Computed values

formula; case; method; remark; classical turning point at 1000 eV [Å]; classical turning point at 3000 eV [Å]
an isolated pair of neutral Sc and As atoms; lowest electronic state found, head-on collision, by centre-of-mass energy; scalar-relativistic LDA; not checked against measurements; 0.532; 0.3673
isolated system of one neutral argon atom and one neutral indium atom; lowest electronic state found, head-on collision, by centre-of-mass energy; scalar-relativistic PBE0; not checked against measurements; 0.588; 0.397